DFT results

compound; symmetry; method; result
BaCaPd8B2; P6/mmm; r²SCAN; formation energy -0.56 eV/atom
Y2Pt2Al; Immm; r²SCAN; "reflectance (450 nm) 39 %; reflectance (550 nm) 55 %; reflectance (633 nm) 60 %; reflectance (650 nm) 61 %"
K2PuF6; Immm, No. 71; HSE06; calculated least direct gap 3.71 eV
SrYMnSe4; P21/m, No. 11; r2SCAN+rVV10; "electrons per atom (filled shells, Y 4d) 1.8; electrons per atom (filled shells, Mn 3d) 5.4; band centre from the valence band top (filled shells, Mn 3d) -2.76 eV; electrons per atom (filled shells, Se 4p) 4.8; band centre from the valence band top (filled shells, Se 4p) -2.53 eV"
Y2NiZn2; C2/m, No. 12; r²SCAN; "mean Bader basin volume (Y) 17.3 Å³; mean Bader basin volume (Ni) 20.1 Å³; mean Bader basin volume (Zn) 23.1 Å³"
RbKZnPb; Amm2; r²SCAN; "field gradient Vzz (Rb) -1.95 ×10²¹ V/m²; field gradient's asymmetry (Rb) 0.60; quadrupole coupling size (Rb) 6.30 MHz; highest NQR line (Rb) 3.33 MHz; field gradient Vzz (K) -0.80 ×10²¹ V/m²; field gradient's asymmetry (K) 0.52"
C10H12BrNO2; P21, No. 4; r2SCAN+rVV10 shifted to the HSE06 gap; "refractive index at long wavelengths 1.73; electronic permittivity 2.99; refractive index at 589 nm 1.77; birefringence at long wavelengths 0.175; birefringence at 589 nm 0.197; Abbe number 28"
Pd3CuZn4; P4/mmm, No. 123; r²SCAN; "width of hyperbolic range 0.00 eV; mean interband ε2 from 800 to 2500 nm 32"